With MACE-MPA-0 (machine-learned potential), we obtain for orthorhombic Sr$_2$BiNbO$_6$ [Amm2] an average volume per atom of 24.4 Å³/atom. Calculations on ZrS2 [P42/nmc] with PBEsol yield an average volume per atom of 20.0 Å³/atom.